Compound & Space group & Theory & Remark & E_mix (ref. WRu3O8 and WIr3O8, both P2/m) [meV atom⁻¹] \\
\hline
WIrRu2O8 & P2/m & rSCAN & doubtful: it includes the strain energy of another functional's geometry & 0.979 \\